Formula & Symmetry & Theory & Absorptive part ε$_2$ of the interband dielectric function averaged from 800 to 2500 nm \\
\hline
CuAuSi2 & P2/m & r²SCAN & 16 \\
La$_6$P$_2$Se$_3$Si & C2/m & r²SCAN+rVV10 & 2.8 \\
AgPt$_8$Sr$_3$ & R3m & r²SCAN & 34 \\
BiC$_2$NiSc$_4$ & P-6m2 & r²SCAN & 23 \\
CoRu$_5$V$_4$ & P4/mmm & r²SCAN & 53 \\
As$_4$AuCa$_2$Cu$_3$ & P-4m2 & r²SCAN & 20 \\
MgRh$_5$Ta$_4$ & P4/mmm & r²SCAN & 27 \\
CuAu3Al2 & C2/m & r²SCAN & 46 \\